Simulation summary

We ran HSE06 hybrid DFT on luzonite-type In3GaAs4 in P-43m and found that its formation energy is -0.36 eV/atom.
We ran r2SCAN+rVV10 on Ba11Sb4Te5 in #9 and found that its formation energy is -1.68 eV/atom.
When NaTi7V7O24(SO4) in #1 is calculated with r2SCAN+U, the formation energy is -2.72 eV/atom.
We ran r2SCANh on ordered Mg2.875Cd0.125N2 in #1 and found that its formation energy is -0.86 eV/atom.
When Ca9Ge2S8 in #8 is calculated with r2SCAN meta-GGA, the formation energy is -2.08 eV/atom.
We ran r2SCAN meta-GGA on CsSc3Zr2N6 in #194 and found that its formation energy is -1.78 eV/atom.
When Ti8CN7 in Fm-3m is calculated with r2SCAN meta-GGA, the formation energy is -1.84 eV/atom.
When Nb3Pb2N in #139 is calculated with r2SCAN meta-GGA, the formation energy is -0.32 eV/atom.